Computed values

Sc2InSe [R3m] by mBEEF -> E_f -1.01 eV per atom
Co2Zn2Ge [P-3m1] by rMS-RPBEl -> E_f -0.06 eV per atom